Task: estimate the HSE06 result for RbTlBe2F8 in C2/m.
Answer: calculated electronic band gap 5.28 eV